DFT results

With r2SCAN, we obtain for MnVO4 (space group I41md) a formation energy per atom of -2.3 eV/atom. With r2SCAN, we obtain for FeRh2Se4 (space group C2/m) a formation energy per atom of -0.4 eV/atom. With r²SCAN+D4, we obtain for GeP (space group Fm-3m) a formation energy per atom of 0.1 eV/atom. When GeP (C2/m) is measured, the formation enthalpy is -21 kJ/mol (298.15 K). Calculations on K2NaAlAs2O6 (space group P-3m1) with r2SCAN yield a formation energy per atom of -2.0 eV/atom. With r2SCAN, we obtain for RbFeO2 (space group P41212) a formation energy per atom of -1.8 eV/atom. Calculations on TlBaTaSe4 (space group P21/m) with PBE yield a formation energy per atom of -1.1 eV/atom. Calculations on IrVO4 (space group P21) with r2SCAN yield a formation energy per atom of -1.8 eV/atom. Calculations on LiNiSe2 (space group P-3m1) with r²SCAN+rVV10 yield a formation energy per atom of -0.7 eV/atom. Calculations on ZnMnFeF6 (space group C2/m) with PBE yield a formation energy per atom of -2.2 eV/atom. Calculations on Mg5(OH)10·18H2O (space group P1) with r²SCAN+rVV10 yield a formation energy per atom of -1.3 eV/atom. Calculations on NiSeS (space group P213) with r2SCAN yield a formation energy per atom of -0.4 eV/atom. With r2SCAN, we obtain for Na3VO3S (space group R3c) a formation energy per atom of -2.1 eV/atom.